Calculated properties

| formula | case | functional | remark | Bader charge of Ru (ground state) [e] | Bader charge of Ru (with the core hole, counting its charge) [e] | range of the initial-state Ru 3d5/2 shifts over the like atoms (highest less lowest) [eV] |
|---|---|---|---|---|---|---|
| clean Ru(0001) | surface Ru atom (bonded to 9 Ru, and to Cl of the adsorbate; level with the adsorbate-free surface's top heavy atom; one of 6 alike) beside reacted WCl5 (split into Cl3W (on Ru) and 2 × Cl (on Ru)), adsorbate coverage of 0.99 per nm² | r2SCAN on r2SCAN+rVV10 geometries | other products may be lower | 0.08 | -0.20 | 0.12 |